| Formula | Case | Theory | Remark | Mean anion travel with respect to the cation sublattice [Å] | Effective charge of an anion over its travel [e] |
|---|---|---|---|---|---|
| polar orthorhombic (Pca21) Hf0.5Zr0.5O2 with Ti on 12.5% of the cation sites | zero stress, single Hf14Zr14Ti4O64 SQS, homogeneous polarization switching via the tetragonal phase | r2SCAN+rVV10 | the tetragonal structure is distorted | 0.560 | -1.97 |
| charge-compensated La/Ti co-doped polar orthorhombic Hf0.5Zr0.5O2 (Pca2_1) with La on 12.5% and Ti on 6.25% of cation sites and vacancies on 3.12% of O sites | stress-free, single Hf13Zr13La4Ti2O62 special quasirandom structure, collective polarization reversal through the Pbcm intermediate with oxygen crossing the cation planes | r2SCAN+rVV10 | includes an atom's hop to another site | 0.837 | -2.00 |
| vacancy-compensated Sb-doped Pca2₁ ZrO2, Sb on 6.25% of cation sites and vacancies on 1.56% of O sites | zero stress, single Zr30Sb2O63 SQS cell, homogeneous polarization switching with polar and spacer layers interchanged | r2SCAN+rVV10 | - | 0.527 | -1.92 |
| vacancy-compensated Mg-doped Pca2₁ Hf0.5Zr0.5O2, Mg on 3.12% of cation sites and vacancies on 1.56% of O sites | biaxially strained (+2%) (001) film, single Zr16Hf15MgO63 SQS, coherent polarization reversal through the tetragonal structure | r2SCAN+rVV10 | the tetragonal structure is no minimum here, so the path may pass by others | 0.495 | -1.88 |
| polar orthorhombic (Pca21) HfO2 with Si on 6.25% of the cation sites, with the dopants filling adjacent cation planes in turn, normal to the polar phase's c axis | stress-free, Hf30Si2O64 cell, uniform polarization reversal with the polar and spacer layers swapping roles | r2SCAN+rVV10 | - | 0.489 | -1.94 |
| vacancy-compensated Mg-doped Pca2₁ Hf0.5Zr0.5O2, Mg on 6.25% of cation sites and vacancies on 3.12% of O sites | zero stress, single Hf15Zr15Mg2O62 SQS, homogeneous polarization switching via the tetragonal phase | r2SCAN+rVV10 | the tetragonal structure is distorted | 0.497 | -1.97 |
| polar orthorhombic (Pca21) HfO2 with Mn on 3.12% of the cation sites and compensating vacancies on 1.56% of the O sites | stress-free, one quasi-random Hf31MnO63 cell, uniform polarization reversal with oxygen crossing the cation planes, through Pbcm | r2SCAN+rVV10 | - | 0.689 | -2.03 |
| vacancy-compensated B-doped Pca2₁ ZrO2, B on 6.25% of cation sites and vacancies on 1.56% of O sites | stress-free, single Zr30B2O63 special quasirandom structure, collective polarization reversal through the Pbcm intermediate with oxygen crossing the cation planes | r2SCAN+rVV10 | - | 0.676 | -1.98 |
| charge-compensated Gd/Si co-doped polar orthorhombic ZrO2 (Pca2_1) with Gd on 6.25% and Si on 3.12% of cation sites and vacancies on 1.56% of O sites | zero stress, single Zr29Gd2SiO63 SQS, homogeneous polarization switching via the tetragonal phase | r2SCAN+rVV10 | - | 0.452 | -1.99 |
| charge-compensated La/Sc co-doped polar orthorhombic Hf0.5Zr0.5O2 (Pca2_1) with La on 6.25% and Sc on 6.25% of cation sites and vacancies on 3.12% of O sites | stress-free, single Hf14Zr14La2Sc2O62 special quasirandom structure, collective polarization reversal through the Pbcm intermediate with oxygen crossing the cation planes | r2SCAN+rVV10 | the polar phase is strongly distorted | 0.788 | -2.00 |
| substoichiometric polar Pca2_1 HfO2 with uncompensated oxygen vacancies occupying 3.12% of the O sublattice | (111) film at -2% biaxial strain, Hf32O62 cell, uniform polarization reversal through the tetragonal structure | r2SCAN+rVV10 | - | 0.632 | -1.95 |
| polar orthorhombic (Pca21) Hf0.5Zr0.5O2 with Y on 6.25% of the cation sites, Ge on 3.12% of the cation sites and compensating vacancies on 1.56% of the O sites | stress-free, one quasi-random Zr15Hf14Y2GeO63 cell, uniform polarization reversal through the tetragonal structure | r2SCAN+rVV10 | - | 0.493 | -1.97 |
| La,Ta-codoped polar orthorhombic Hf0.5Zr0.5O2 (Pca2₁) with 3.12% La and 3.12% Ta on the cation sites | stress-free, single Hf15Zr15LaTaO64 special quasirandom structure, collective polarization reversal through the Pbcm intermediate with oxygen crossing the cation planes | r2SCAN+rVV10 | - | 0.700 | -2.03 |
| vacancy-compensated La-doped Pca2₁ Hf0.5Zr0.5O2, La on 6.25% of cation sites and vacancies on 1.56% of O sites | Hf15Zr15La2O63 SQS (one configuration), (001) film strained biaxially by -2%, collective polarization reversal, anions crossing the cation planes, Pbcm-mediated | r2SCAN+rVV10 | - | 0.679 | -1.98 |
| vacancy-compensated Al-doped Pca2₁ Hf0.5Zr0.5O2, Al on 6.25% of cation sites and vacancies on 1.56% of O sites | (111)-oriented film at 0% epitaxial strain, biaxial, one Hf15Zr15Al2O63 special quasirandom structure, uniform switching in which polar layers become spacers and vice versa | r2SCAN+rVV10 | - | 0.443 | -1.96 |
| o-HfO2 (Pca2₁, polar) | (101) film at -2% in-plane biaxial strain, single-domain switching via the tetragonal structure | r2SCAN+rVV10 | - | 0.597 | -1.96 |
| charge-compensated Gd/Ga co-doped polar orthorhombic Hf0.5Zr0.5O2 (Pca2_1) with Gd on 3.12% and Ga on 3.12% of cation sites and vacancies on 1.56% of O sites | zero stress, single Hf15Zr15GdGaO63 SQS, homogeneous polarization switching via the tetragonal phase | r2SCAN+rVV10 | - | 0.514 | -1.97 |
| vacancy-compensated Sr-doped Pca2₁ ZrO2, Sr on 3.12% of cation sites and vacancies on 1.56% of O sites | Zr31SrO63 SQS (one configuration), (111) film strained biaxially by +1%, collective polarization reversal, anions crossing the cation planes, Pbcm-mediated | r2SCAN+rVV10 | - | 0.719 | -2.01 |
| polar orthorhombic (Pca21) Hf0.5Zr0.5O2 with Ce on 9.38% of the cation sites | stress-free, one quasi-random Zr15Hf14Ce3O64 cell, uniform polarization reversal with the polar and spacer layers swapping roles | r2SCAN+rVV10 | - | 0.545 | -1.95 |
| polar orthorhombic (Pca21) Hf0.5Zr0.5O2 with Ce on 12.5% of the cation sites | stress-free, single Hf14Zr14Ce4O64 special quasirandom structure, collective polarization reversal through the Pbcm intermediate with oxygen crossing the cation planes | r2SCAN+rVV10 | - | 0.746 | -2.04 |
| polar orthorhombic (Pca21) ZrO2 | (001) film at 0% biaxial strain, uniform polarization reversal with oxygen crossing the cation planes, through Pbcm | r2SCAN+rVV10 | - | 0.694 | -2.02 |
| vacancy-compensated Bi-doped Pca2₁ ZrO2, Bi on 6.25% of cation sites and vacancies on 1.56% of O sites | zero stress, single Zr30Bi2O63 SQS cell, homogeneous polarization switching with polar and spacer layers interchanged | r2SCAN+rVV10 | - | 0.522 | -1.95 |
| vacancy-compensated Y-doped Pca2₁ Hf0.5Zr0.5O2, Y on 6.25% of cation sites and vacancies on 1.56% of O sites | (111)-oriented film at -2% epitaxial strain, biaxial, one Hf15Zr15Y2O63 special quasirandom structure, uniform switching in which polar layers become spacers and vice versa | r2SCAN+rVV10 | - | 0.561 | -1.97 |
| vacancy-compensated Al-doped Pca2₁ ZrO2, Al on 6.25% of cation sites and vacancies on 1.56% of O sites | (001)-oriented film at 0% epitaxial strain, biaxial, one Zr30Al2O63 special quasirandom structure, uniform switching in which polar layers become spacers and vice versa | r2SCAN+rVV10 | - | 0.420 | -1.98 |